- Zn6SnO8 (Fm-3m, No. 225): optPBE-vdW theoretical smallest direct gap 0.973 eV
- ZrSn2C3 (Imm2): EV93 theoretical smallest direct gap 1.502 eV
- CuScAl4O8 (R3m): DFT-HSE06 theoretical smallest direct gap 2.907 eV
- CSi11 (Pmm2, No. 25): GFN1-xTB (tight binding) (remark: doubtful: the gap is so narrow that the bands may be crossed or inverted) theoretical smallest direct gap 0.067 eV
- Na2MgBrClI2 (Immm, No. 71): DFT-HSE06 theoretical smallest direct gap 4.337 eV
- Mg6SeSTe4 (C2/m, No. 12): DFT-HSE06 theoretical smallest direct gap 1.182 eV
- silver aluminium diselenide (AgAlSe2) (P-4m2, No. 115), under biaxial strain of +2.4% in the (001) plane: DFT-HSE06 theoretical smallest direct gap 1.707 eV [experiment: unstrained AgAlSe2 (chalcopyrite, I-42d): band gap = 2.55 eV]
- SrCaI4 (P2/m): r2SCAN-L theoretical smallest direct gap 3.973 eV
- BeCd2Se3 (P3m1): DFT-HSE06 theoretical smallest direct gap 1.878 eV
- TiSiC2 (R3m), -0.5% uniaxial strain along [0001]: DFT-HSE06 theoretical smallest direct gap 2.220 eV
- ordered In0.25Ga0.75As (R3m, No. 160): DFT-r2SCAN theoretical smallest direct gap 0.377 eV [experiment: In0.25Ga0.75As (alloy, F-43m): band gap = 1.18 eV (film, strained on GaAs, optical measurement)]
- AsTeCl (P6_3mc, No. 186), using the AsSeCl cell parameters: HSE06+D3(BJ) theoretical smallest direct gap 1.798 eV
- SrZnGeS4 (I-4, No. 82): DFT-r2SCAN theoretical smallest direct gap 2.638 eV [experiment: SrZnGeS4 (orthorhombic, Fdd2): band gap = 3.63 eV]
- ordered In0.75Al0.25Sb0.625As0.375 (Cm, No. 8): r2SCANh theoretical smallest direct gap 0.659 eV
- Cd2HgO3 (R-3m, No. 166): r2SCAN+D3(BJ)-ATM theoretical smallest direct gap 0.644 eV
- CsSiS3 (P-1, No. 2), -1.5% strain applied along the [100] axis: DFT-HSE06 theoretical smallest direct gap 3.442 eV